r²SCAN+rVV10 gives C16H10BrNO4 in P-1 a mean Bader charge (C) of 0.13 e, a mean Bader charge (H) of 0.09 e, a mean Bader charge (O) of -0.84 e, a mean Bader charge (N) of 0.37 e and a mean Bader charge (Br) of -0.03 e.
r²SCAN+U gives NiMn2Fe3(PO4)6 in P1 a mean Bader charge (Ni) of 1.58 e, a mean Bader charge (Mn) of 1.93 e, a mean Bader charge (Fe) of 2.05 e, a mean Bader charge (P) of 3.90 e and a mean Bader charge (O) of -1.46 e.